Formula  Space group  Theory  Remark  Result
GeNi₃Si₂Ti₃  P6̄2m  DFT-r2SCAN  -  interband ε_2 at 3 eV 16; interband ε_2 at 5 eV 8.4
Ca₂GaZn₆  P3̄m1  DFT-r2SCAN  elastically unstable  single-crystal elastic constant C11 85.0 GPa; single-crystal elastic constant C12 45.8 GPa; single-crystal elastic constant C13 50.5 GPa; single-crystal elastic constant C33 93.7 GPa; single-crystal elastic constant C44 29.3 GPa; single-crystal elastic constant C14 26.1 GPa
Ag₂BaSe₂SiTe₂  C2  r2SCAN+rVV10 shifted to the HSE06 gap  -  n(589 nm) at 19° from the a axis 2.84; n (λ = 589 nm, E at 21° to c) 3.16; b-axis refractive index at 589 nm 3.17
Ag₂In₄LaPd  R3̄m  DFT-r2SCAN  -  interband ε_2 at 3 eV 14; interband ε_2 at 5 eV 5.6